Computed values

## aluminum phosphide (AlP) (space group F-43m), intrinsic stacking fault (ISF) on (111), periodic images 44 Å apart
HSE06 on r2SCAN geometries results
computed Eg without the fault: 2.281 eV

## dissociation of adsorbed MoO2I2 into adsorbed MoOI2 and O on Mo(111)
harmonic transition-state theory on optB88-vdW//rev-vdW-DF2 results
remark: the same calculation in rev-vdW-DF2 missed its lab check on barriers; a bond is so stretched that an adsorbate may be little more than its pieces; it probably has a faster way to split
base-10 logarithm of the forward reaction rate constant in s⁻¹ at 200 °C: 6.3
base-10 logarithm of the forward reaction rate constant in s⁻¹ at 300 °C: 7.5
base-10 logarithm of the forward reaction rate constant in s⁻¹ at 400 °C: 8.3

## rock salt magnesium oxide, O-site P (PO), μ_tot(q = +5) = 0 μB, μ_tot(q = +4) = 1 μB
HSE06 hybrid DFT results
remark: it has rearranged away from the named sites; one charge is never the lowest (negative U); an unsure charge correction
ε(5+/4+) − Ev: 2.09 eV
Ec − ε(5+/4+): 4.45 eV

## β-Si3N4(0001) with surface densities of 6.0 nm⁻² for OH and 6.0 nm⁻² for NH, ordered monolayer of the silanetriol C12H12O3Si (O-H* + R-Si(OH)3 → O-Si(OH)2R* + H2O, R = biphenyl-4-yl), 2 molecules per square nanometre, with 1 in the computational cell
r2SCAN+rVV10 on rev-vdW-DF2 geometries results
remark: this kind of calculation missed its lab check; such changes were mostly too negative; the silanes aren't cross-linked
coating-induced vacuum level shift without band bending: -1.54 eV

## H_i in a-InGaZnO4, averaged over O sites coordinated by 3 Ga
r2SCAN meta-GGA results
remark: a learned potential made the glass; not checked against measurements
ΔE_site relative to the average oxygen site (charge +1): 0.35 eV

## clean Rh(111), reaction OMe* + H* → MeOH (ligand's removal by adsorbed hydrogen; following MeOH → OMe* + H*), periodic surface cell, 0.99 nm²
transition-state theory on r2SCAN+rVV10 results
remark: not checked against measurements; r2SCAN+rVV10's magnetism here may be an artefact
base-10 logarithm of the barrier-crossing rate constant in s⁻¹ at 100 °C: -0.4
base-10 logarithm of the barrier-crossing rate constant in s⁻¹ at 200 °C: 2.5
base-10 logarithm of the barrier-crossing rate constant in s⁻¹ at 300 °C: 4.4
base-10 logarithm of the barrier-crossing rate constant in s⁻¹ at 400 °C: 5.8

## elementary step CH2CCHCH* + * → C2H2* + CH2C* on Ir(111)
rev-vdW-DF2 results
transition-state C–C bond length for the bond being broken: 1.94 angstrom
transition-state imaginary-mode wavenumber with immobile slab atoms, sign dropped: 578 cm⁻¹
net Bader charge of the adsorbate at the transition state: -0.47 e
zero-point energy correction to the forward activation energy: -0.08 eV

## amorphous SiO2 after drying, with exposed, strained Si and a free OH coverage of 1.4 per nm², reaction PH2(tBu) → C4H10P* + H* (by P-H scission, with the H going to the surface's O, opening one of the surface's Si-O bonds; PH2(tBu) = (tert-butyl)phosphine), A = 1.45 nm², P = 10 Pa
transition-state theory on ωB97M-V//r2SCAN+rVV10 results
remark: r2SCAN+rVV10 missed its lab check on sticking probabilities; one patch of a glass that a learned potential made; the product can fall back, so it assumes a further step that takes 1 s; the slab has a lower form
log10 of the net rate per site in s⁻¹ at 150 °C, for this reaction in the absence of competing ones: 0.0
log10 of the net rate per site in s⁻¹ at 250 °C, for this reaction in the absence of competing ones: -1.8
log10 of the net rate per site in s⁻¹ at 350 °C, for this reaction in the absence of competing ones: -3.6
log10 of the net rate per site in s⁻¹ at 450 °C, for this reaction in the absence of competing ones: -4.9